Calculated properties

rhodium deposition on Rh(100) via successive Rh(EtCp)(chd) and O$_{3}$ thermal ALD half-cycles, doses: 10 Pa for 2 s then 100 Pa for 10 s, with 5 s purges, chd: 1,3-cyclohexadiene / a mean-field microkinetic model on RPBE//rev-vdW-DF2 (worse than guessing on published processes) (remark: this model missed its lab check; the model has no sink for the precursor's carbon, so any that stays limits growth; saturation is unsure, as dense layers rebuild the surface; etching; that may be false, as this functional puts deposition too far uphill; the outcome rests on a by-product's vapour pressure, which is very unsure; etching may be this functional's error) / net Rh atom uptake per ALD cycle at 400 °C: -2.5 atoms/nm²